Simulation summary

amorphous InGaZnO4 (cooled at 3 K/ps), O atom (bonded to 3 In and 1 Zn; 3.69 Å from the defect) at interstitial H (charge -1; as a hydroxyl; nearest metals Ga at 2.4 Å, Zn at 2.6 Å, Ga at 2.6 Å, In at 2.7 Å and In at 2.9 Å) | r2SCAN meta-GGA (remark: not checked against measurements; a learned potential made the glass; metals trap two of the electrons, and in HSE06 such forms are almost never as stable as charge +1; includes a lasting rearrangement of the glass; without the cell's charged background, about 0.2 eV higher per unit of positive charge; with the core hole its sign may differ) | initial-state O 1s binding-energy shift (relative to its element's mean in the defect-free film) -0.07 eV | initial-state O 1s binding-energy shift (relative to the same atom without the defect) 0.09 eV